Crystal	Symmetry	Method	Theoretical widest gap in the density of states around EF [eV]	Theoretical energy separation between the highest filled and lowest empty states [eV]
rhombohedral SnTiHfS6	R3, rhombohedral	DD-PBE0	0.965	0.965